Simulation summary

Na3Ho2SbSe6 (space group C2/m) | r2SCAN+rVV10 | hole effective mass at 2° from the a axis: 0.64 m₀ | hole effective mass along b: 1.2 m₀ | hole effective mass m_h* at 2° from the (001) normal: 2.8 m₀
CuZnSe2 (space group R3m) | DFT (r2SCAN) | ρλ product along the least favorable axis: 24.9 ×10⁻¹⁶ Ω m²